First-principles data

the neodymium nickel oxide Nd2NiO4 (I4/mmm) was studied in r2SCAN+U shifted to the HSE06 gap (remark: 4f levels left out), where its calculated onset above band gap equals 1.81 eV, its onset of direct absorption at 10 per μm equals 5.26 eV, its direct absorption at 589 nm equals 0.00 per μm and its efficiency of an ideal solar cell 0.5 μm thick by direct absorption equals 0.1 %.